DFT results

RhPdCuAl (F-43m), +2% biaxial strain in the (111) plane / GGA-PBEsol / density of states within about 0.2 eV of the Fermi energy: 0.282 states/eV per atom / mean Fermi speed: 6.203 10⁵ m/s / strain energy per atom: 12.12 meV atom⁻¹ / ⟨σ_∥⟩ (tension positive): 7.178 GPa
Sc2TeSe3 (Cm) / BEEF-vdW / cell volume per atom: 23.8 Å3/atom
LaCuO3 (R-3c), uniaxial strain ε = +1.2% along [0001] / r2SCAN+SOC / density of states within about 0.2 eV of the Fermi energy: 0.258 states/eV per atom / strain energy per atom: 1.095 meV atom⁻¹ / tension-positive uniaxial stress: 2.551 GPa
SnGe5 (Imm2) / GGA-PBEsol / frequency of the lowest Γ-point optical mode (negative values denote imaginary frequencies): 58.97 cm-1